According to r²SCAN, Ba1 I1 O6 Rb1 Sr1 (R3) (remark: without LO-TO splitting) has a highest Γ-point phonon frequency of 695 cm-1.

At the r²SCAN level, Ag1 In1 La1 Mg4 (P4/mmm) shows a density of states N(E) averaged over approximately E_F ± 0.4 eV of 0.479 states/eV per atom and a maximum zone-centre phonon frequency ω_max of the modelled cell of 242.1 cm-1.

At the r²SCAN+D3(BJ) level, TaNb2S6 (Cm) shows a density of states N(E) averaged over approximately E_F ± 0.4 eV of 0.670 states/eV per atom, a maximum zone-centre phonon frequency ω_max of the modelled cell of 399.1 cm-1 and a ΔE_mix vs. R3m TaS2 and R3m NbS2 of -1.031 meV atom⁻¹.

According to SevenNet-0+D3(BJ) (machine-learned potential), ordered In0.75Ga0.25Se0.75S0.25 (Cm) (uniaxial [001] strain of +0.5%) (remark: without LO-TO splitting) has a highest Γ-point phonon frequency of 266 cm-1.